DFT results

r2SCAN + T-matrix and Boltzmann transport run on 4H-silicon carbide [P63mc, hexagonal], Mo_Si, 4H, Si(k) site, q = +2, defect concentration 1×10²⁰ cm⁻³, free-carrier scattering neglected, directionally averaged (remark: this method missed its lab check on dopants that give free carriers; the defect's scattering is probably a little low) finished: phonon thermal conductivity at 300 K with defect-induced force-constant changes but no mass difference = 280 W/m-K